Calculated properties

HfSnGe4Si2O16 (Cm), -3% biaxial strain in the (100) plane, other dimensions held by DFT-r2SCAN → calculated direct band gap 3.735 eV
BVO4 (Cmmm) by B3LYP → calculated direct band gap 1.623 eV